Simulation summary

Crystal & Space group & System & Method & Remark & Formation energy E$_f$ [eV] \\
\hline
Al5 As7 Ga2 & No. 1 & neutral vacancy on the As sublattice (site 2 of 4), 28-atom supercell, referenced to the pure elements & PBEsol & - & 3.7 \\
ordered Sn$_{0.5}$Si$_{1.5}$GeC & No. 156 & neutral vacancy on the Ge sublattice (site 1 of 2), 32-atom supercell, referenced to the pure elements & PW91 & doubtful: it includes the strain energy of another functional's geometry & 0.4 \\